Computed values

According to MACE-MPA-0 (machine-learned potential), CaNiOS (space group Pmmm) (remark: doubtful: it relaxed to a cell whose proportions differ from the given one's by over 8%) has a lowest optical phonon at the zone centre (negative if imaginary) of -160.5 cm⁻¹.
According to DFT-PBE, YTaO4 (space group I41md) has a lowest optical phonon at the zone centre (negative if imaginary) of 75.97 cm⁻¹.
According to DFT-PBEsol, NiAs-type PtSb (space group P6$_3$/mmc) has a lowest optical phonon at the zone centre (negative if imaginary) of 53.80 cm⁻¹.
According to PET-OMAD-S+D3(BJ) (machine-learned potential), PbSnP2 (space group P3m1) has a lowest optical phonon at the zone centre (negative if imaginary) of 27.33 cm⁻¹.